crystal & symmetry & system & functional & remark & ¹¹B isotropic HFCC [MHz] & dipolar hyperfine coupling T of ¹¹B (A∥ = a$_{iso}$ + 2T) [MHz] & ¹¹B quadrupolar coupling constant C$_{Q}$ [MHz] & N↑ − N↓ in the atom's Voronoi cell [electrons] \\
\hline
h-BN & P63/mmc & Be on B's site next to C on N's site, at the measured lattice, charge 0, spin 1, about C2v symmetry, nucleus: B with 3 N at 1.41 to 1.47 Å, 3.05 Å from the atom with the most spin, mean of 2 alike & DD-PBE0 on HSE06 geometries & the ground state is unsure & -1.67 & 0.55 & 3.78 & 0.004 \\
4H-carborundum & - & boron-for-silicon substitution complexed with a magnesium-for-silicon substitution ($\mathrm{B_{Si}}$–$\mathrm{Mg_{Si}}$), 4H polytype, charge +1, spin 1, on the quasi-cubic site of Si and the quasi-cubic site of Si, about C1 symmetry, nucleus: B with 4 C at 1.62 to 1.82 Å, part of the defect, 3.62 Å from the atom with the most spin & DD-PBE0 on HSE06 geometries & - & -0.58 & 0.12 & 2.04 & 0.000 \\